First-principles data

- C19H9F6O3P (space group #167): r2SCAN+rVV10 shifted to the HSE06 gap static refractive index n(0) 1.88, high-frequency dielectric constant 3.55, RI at 589 nm 2.04, birefringence Δn at long wavelengths 0.592, optical anisotropy Δn (589 nm) 0.786, energy at which direct absorption first reaches 1 per micrometre 2.57 eV
- rubidium copper trifluoride (RbCuF3) (space group #140): r2SCAN shifted to the HSE06 gap static refractive index n(0) 1.61, high-frequency dielectric constant 2.61, RI at 589 nm 1.65, birefringence Δn at long wavelengths 0.040, optical anisotropy Δn (589 nm) 0.042, νd 24